Simulation summary

At the DFT-r2SCAN level, a W atom occupying a Cr lattice site in Cl₉Cr₂Rb₃ (space group P6₃/mmc, No. 194) (1 in 4) shows a lattice constant a of 7.056 Å, a lattice constant c of 17.75 Å, a mean distance from the doped site to its 6 nearest neighbours of 2.435 Å and a change in volume per atom of 0.740 %.
According to DFT-PBEsol, a Ga atom occupying an Al lattice site in AlInO₃ (space group P6₃/mmc, No. 194) (1 in 8) has a lattice constant a of 3.264 Å, a lattice constant c of 11.91 Å, a mean distance from the doped site to its 5 nearest neighbours of 1.937 Å and a change in volume per atom of 0.723 %.
According to DFT-r2SCAN, Cd₄HgMgSe₆ (space group Cm, No. 8) has a lattice constant a of 15.96 Å, a lattice constant b of 4.332 Å, a lattice constant c of 10.29 Å, a density of 5.559 g/cm³, a mean distance to the nearest neighbour of 2.631 Å and a β of the conventional cell of 105.4 °.
According to DFT-PBE, Ti3NbAl2C2 (space group P3m1) has a lattice constant a of 3.070 Å, a lattice constant c of 13.85 Å, a density of 4.619 g/cm³, a mean distance to the nearest neighbour of 2.313 Å and a shortest distance between two atoms of 2.102 Å.